First-principles data

Within PBEsol+DMFT, Mg2 Mn1 N4 Zr1 (space group P2/m) (fixed Mg2ZrTiN4 cell) is found to have a largest long-lived d-shell local moment in the paramagnetic state of 3.083 μ_B and a largest instantaneous d-shell moment m_inst of 3.316 μ_B.